Relaxed structures from a DFT study of C on Si's site next to C on Si's site in SiC (P63mc); 4H polytype

They can include metastable forms, forms that only their symmetry keeps from distorting, and reference structures, such as a clean host or a free molecule. Many lattices were held, and may come from another functional. Learned potentials proposed many of the starting structures, and made any amorphous part.

A supercell with the defect (50 C and 46 Si atoms, charge +1, net moment 1 μB), relaxed in r2SCAN:
96
Lattice="9.2337 5.3311 0 -9.2337 5.3311 0 0 5.3311 10.0772" pbc="T T T"
Si 1.592 2.641 0.01
Si -4.595 2.708 0.022
Si -1.548 2.714 0.021
Si 0.036 5.314 0.005
Si 3.185 5.273 0.028
Si -6.169 5.356 0.01
Si -3.085 5.383 0.005
Si -1.59 7.954 0.017
Si 1.534 7.984 0.004
Si -0.058 10.643 0.03
C 6.167 5.758 0.145
C 6.164 5.389 1.642
C -4.609 7.992 1.676
C -1.53 2.684 1.893
C 1.541 2.67 1.893
C -6.158 5.335 1.89
C -3.075 5.334 1.888
C 0.008 5.338 1.894
C 3.076 5.335 1.89
C -1.544 8 1.89
C 1.538 8.002 1.89
C 4.613 8.013 1.892
C 0.008 10.668 1.899
Si 4.627 4.441 2.401
Si 0.009 1.785 2.527
Si 1.54 4.445 2.529
Si -4.619 4.461 2.523
Si -1.531 4.462 2.529
Si -6.139 7.122 2.479
Si -3.093 7.117 2.477
Si 0.003 7.115 2.529
Si 3.073 7.11 2.517
Si 6.159 7.154 2.502
Si -1.539 9.793 2.462
Si 1.547 9.777 2.532
C -4.596 9.762 4.341
C -1.539 4.442 4.421
C 1.535 4.445 4.426
C -6.14 7.115 4.395
C -3.09 7.104 4.391
C -0.001 7.113 4.425
C 3.073 7.102 4.401
C 6.156 7.096 4.385
C -1.554 9.783 4.378
C 1.548 9.776 4.428
C 4.618 9.77 4.41
C 0.002 12.442 4.418
Si -3.081 5.322 5.035
Si 3.089 5.327 5.018
Si -7.69 7.997 5.038
Si -4.61 7.996 5.024
Si -1.55 7.998 5.024
Si 1.545 7.997 5.049
Si 4.607 7.989 5.009
Si 7.692 7.995 5.039
Si -3.084 10.659 5.021
Si -0.002 10.663 5.03
Si -0.009 5.338 5.057
Si 3.093 10.667 5.051
C -4.611 7.988 6.933
C -1.552 7.986 6.936
C 1.552 7.99 6.943
C 4.603 7.978 6.876
C 0.003 10.649 6.923
C 6.15 10.622 6.94
C -6.151 10.653 6.925
C -3.09 10.667 6.922
C -1.558 13.318 6.936
C 1.533 13.319 6.933
C -0.027 5.333 6.964
C 3.107 10.657 6.971
Si -6.157 8.878 7.549
Si -1.597 6.205 7.585
Si 1.53 6.209 7.56
Si 6.099 8.833 7.571
Si -3.083 8.9 7.55
Si 0.006 8.872 7.55
Si 3.115 8.857 7.58
Si -1.537 11.539 7.553
Si 1.552 11.537 7.559
Si 4.671 11.542 7.587
Si -4.627 11.575 7.566
Si -0.021 14.207 7.561
C -6.147 8.883 9.449
C 1.492 6.2 9.457
C 5.942 8.517 9.451
C 3.264 8.771 9.512
C -3.084 8.929 9.451
C 0.034 8.856 9.45
C -1.508 11.521 9.451
C 1.612 11.513 9.456
C -4.639 11.703 9.505
C -0.056 14.202 9.458
C -1.751 6.16 9.555
C 4.846 11.491 9.558
C -4.622 13.285 10.064

A supercell with the defect (50 C and 46 Si atoms, charge +1, net moment 1 μB), relaxed in HSE06:
96
Lattice="9.2337 5.3311 0 -9.2337 5.3311 0 0 5.3311 10.0772" pbc="T T T"
Si 1.594 2.64 0.01
Si -4.594 2.709 0.023
Si -1.548 2.717 0.022
Si 0.037 5.312 0.005
Si 3.188 5.27 0.027
Si 9.174 5.312 0.03
Si -6.169 5.356 0.009
Si -3.086 5.385 0.004
Si -1.592 7.95 0.017
Si 1.533 7.984 0.003
C 6.167 5.77 0.148
C 6.164 5.391 1.635
C -4.61 7.992 1.664
C -1.53 2.686 1.893
C 1.541 2.67 1.893
C -6.158 5.335 1.89
C -3.075 5.334 1.888
C 0.008 5.338 1.894
C 3.076 5.335 1.89
C -1.545 8.001 1.89
C 1.537 8.003 1.89
C 4.613 8.014 1.893
C 0.008 10.669 1.9
Si 4.628 4.44 2.396
Si 0.009 1.785 2.527
Si 1.54 4.445 2.529
Si -4.619 4.462 2.523
Si -1.531 4.463 2.529
Si -6.137 7.123 2.478
Si -3.095 7.118 2.475
Si 0.002 7.116 2.529
Si 3.072 7.11 2.516
Si 6.159 7.155 2.501
Si -1.54 9.795 2.46
Si 1.547 9.777 2.532
C -4.595 9.762 4.338
C -1.538 4.442 4.421
C 1.535 4.446 4.427
C -6.139 7.115 4.395
C -3.091 7.104 4.39
C -0.001 7.113 4.425
C 3.073 7.102 4.4
C 6.156 7.095 4.384
C -1.554 9.784 4.377
C 1.549 9.777 4.429
C 4.618 9.77 4.41
C 0.001 12.442 4.418
Si -3.082 5.322 5.035
Si 3.09 5.326 5.017
Si -7.69 7.997 5.037
Si -4.61 7.996 5.025
Si -1.551 7.998 5.023
Si 1.546 7.997 5.049
Si 4.607 7.989 5.007
Si 7.692 7.995 5.039
Si -3.084 10.66 5.021
Si -0.002 10.663 5.029
Si -0.009 5.338 5.058
Si 3.094 10.667 5.052
C -4.61 7.988 6.934
C -1.552 7.987 6.936
C 1.553 7.99 6.945
C 4.602 7.977 6.874
C 0.003 10.649 6.923
C 6.15 10.621 6.94
C -6.15 10.654 6.926
C -3.091 10.668 6.923
C -1.559 13.317 6.936
C 1.534 13.319 6.933
C -0.028 5.334 6.966
C 3.108 10.657 6.974
Si -6.157 8.878 7.549
Si -1.599 6.206 7.586
Si 1.531 6.209 7.561
Si 6.098 8.83 7.571
Si -3.083 8.901 7.551
Si 0.006 8.872 7.55
Si 3.116 8.856 7.582
Si -1.536 11.539 7.554
Si 1.552 11.537 7.559
Si 4.673 11.543 7.589
Si -4.628 11.577 7.568
Si -0.021 14.207 7.561
C -6.147 8.883 9.449
C 1.491 6.199 9.458
C 5.936 8.504 9.451
C 3.273 8.765 9.516
C -3.085 8.931 9.451
C 0.036 8.855 9.45
C -1.506 11.519 9.451
C 1.615 11.512 9.456
C -4.641 11.712 9.509
C -0.057 14.201 9.458
C -1.757 6.159 9.558
C 4.853 11.489 9.561
C -4.627 13.28 10.065

A supercell with the defect (50 C and 46 Si atoms, charge +1, net moment 1 μB), relaxed in PBEsol:
96
Lattice="9.2337 5.3311 0 -9.2337 5.3311 0 0 5.3311 10.0772" pbc="T T T"
Si 1.597 2.644 0.009
Si -4.595 2.699 0.018
Si -1.548 2.706 0.017
Si 0.037 5.315 0.006
Si 3.188 5.273 0.024
Si 9.172 5.315 0.026
Si -6.167 5.36 0.009
Si -3.088 5.387 0.004
Si -1.597 7.962 0.018
Si 1.532 7.986 0.003
C 6.165 5.726 0.135
C 6.163 5.382 1.635
C -4.611 7.993 1.659
C -1.531 2.68 1.891
C 1.541 2.67 1.894
C -6.157 5.335 1.889
C -3.075 5.332 1.887
C 0.007 5.338 1.894
C 3.075 5.334 1.891
C -1.545 8 1.893
C 1.537 8.003 1.89
C 4.613 8.008 1.891
C 0.008 10.668 1.9
Si 4.632 4.439 2.401
Si 0.009 1.784 2.527
Si 1.541 4.445 2.53
Si -4.618 4.458 2.522
Si -1.532 4.46 2.528
Si -6.135 7.124 2.478
Si -3.098 7.118 2.475
Si 0.002 7.116 2.53
Si 3.072 7.109 2.516
Si 6.159 7.144 2.499
Si -1.546 9.795 2.463
Si 1.546 9.777 2.532
C -4.595 9.76 4.338
C -1.538 4.442 4.42
C 1.536 4.446 4.428
C -6.139 7.115 4.394
C -3.091 7.103 4.389
C 0 7.113 4.426
C 3.073 7.102 4.401
C 6.156 7.094 4.385
C -1.555 9.783 4.378
C 1.549 9.777 4.428
C 4.618 9.77 4.409
C 0.001 12.442 4.419
Si -3.081 5.322 5.035
Si 3.092 5.326 5.018
Si -7.69 7.997 5.037
Si -4.61 7.997 5.027
Si -1.551 7.998 5.023
Si 1.546 7.998 5.05
Si 4.609 7.989 5.007
Si 7.69 7.995 5.04
Si -3.085 10.659 5.024
Si -0.003 10.663 5.029
Si -0.009 5.338 5.058
Si 3.094 10.667 5.052
C -4.611 7.987 6.934
C -1.552 7.985 6.935
C 1.554 7.992 6.945
C 4.604 7.98 6.876
C 0.001 10.65 6.922
C 6.15 10.623 6.938
C -6.148 10.655 6.927
C -3.092 10.668 6.925
C -1.56 13.32 6.938
C 1.534 13.319 6.932
C -0.026 5.334 6.964
C 3.107 10.656 6.973
Si -6.157 8.879 7.549
Si 0.005 8.872 7.549
Si -1.595 6.205 7.589
Si 1.532 6.21 7.559
Si 6.099 8.837 7.58
Si -3.083 8.9 7.55
Si 3.116 8.858 7.585
Si -1.538 11.541 7.554
Si 1.551 11.538 7.558
Si 4.669 11.542 7.593
Si -4.626 11.58 7.572
Si -0.02 14.207 7.56
C -6.146 8.886 9.449
C -3.085 8.929 9.45
C 0.036 8.855 9.449
C 1.492 6.2 9.456
C 5.932 8.537 9.465
C 3.278 8.765 9.519
C -1.508 11.522 9.451
C 1.615 11.513 9.456
C -4.635 11.728 9.511
C -0.057 14.202 9.457
C -1.757 6.151 9.555
C 4.85 11.482 9.557
C -4.625 13.298 10.071

A supercell with the defect (50 C and 46 Si atoms, charge +1, net moment 1 μB), relaxed in RPBE:
96
Lattice="9.2337 5.3311 0 -9.2337 5.3311 0 0 5.3311 10.0772" pbc="T T T"
Si 1.595 2.644 0.009
Si -4.596 2.7 0.018
Si -1.547 2.707 0.017
Si 0.037 5.314 0.005
Si 3.185 5.274 0.023
Si 9.174 5.315 0.026
Si -6.167 5.358 0.008
Si -3.087 5.385 0.004
Si -1.594 7.96 0.017
Si 1.532 7.986 0.002
C 6.165 5.732 0.137
C 6.163 5.381 1.64
C -4.61 7.993 1.667
C -1.53 2.681 1.891
C 1.542 2.67 1.894
C -6.157 5.335 1.889
C -3.075 5.332 1.887
C 0.007 5.338 1.894
C 3.075 5.334 1.891
C -1.545 8 1.893
C 1.537 8.003 1.89
C 4.613 8.009 1.891
C 0.008 10.668 1.9
Si 4.631 4.439 2.404
Si 0.009 1.784 2.527
Si 1.541 4.445 2.53
Si -4.618 4.459 2.522
Si -1.532 4.461 2.528
Si -6.136 7.124 2.48
Si -3.097 7.118 2.477
Si 0.002 7.116 2.53
Si 3.072 7.109 2.516
Si 6.159 7.145 2.5
Si -1.544 9.794 2.464
Si 1.546 9.777 2.532
C -4.596 9.761 4.34
C -1.538 4.442 4.42
C 1.536 4.446 4.427
C -6.14 7.115 4.394
C -3.091 7.104 4.39
C -0.001 7.113 4.425
C 3.073 7.102 4.401
C 6.156 7.094 4.385
C -1.554 9.783 4.378
C 1.548 9.777 4.428
C 4.618 9.77 4.409
C 0.001 12.442 4.418
Si -3.081 5.322 5.035
Si 3.091 5.326 5.018
Si -7.69 7.997 5.037
Si -4.61 7.996 5.027
Si -1.551 7.998 5.024
Si 1.546 7.998 5.049
Si 4.609 7.989 5.007
Si 7.69 7.995 5.039
Si -3.085 10.659 5.024
Si -0.003 10.663 5.029
Si -0.008 5.338 5.058
Si 3.093 10.668 5.052
C -4.611 7.987 6.934
C -1.551 7.986 6.936
C 1.553 7.992 6.945
C 4.603 7.979 6.876
C 0.001 10.65 6.923
C 6.15 10.623 6.939
C -6.148 10.655 6.926
C -3.092 10.668 6.924
C -1.559 13.32 6.938
C 1.533 13.319 6.933
C -0.026 5.334 6.964
C 3.106 10.657 6.972
Si -6.157 8.879 7.549
Si 0.006 8.872 7.55
Si -1.595 6.206 7.588
Si 1.532 6.21 7.56
Si 6.1 8.837 7.577
Si -3.083 8.899 7.55
Si 3.115 8.858 7.584
Si -1.538 11.541 7.554
Si 1.55 11.538 7.558
Si 4.669 11.542 7.591
Si -4.626 11.578 7.571
Si -0.02 14.207 7.56
C -6.147 8.885 9.448
C -3.085 8.928 9.449
C 0.036 8.856 9.449
C 1.492 6.2 9.456
C 5.938 8.537 9.461
C 3.272 8.769 9.516
C -1.508 11.522 9.45
C 1.614 11.513 9.456
C -4.636 11.719 9.508
C -0.056 14.202 9.457
C -1.752 6.152 9.553
C 4.845 11.484 9.555
C -4.623 13.296 10.07
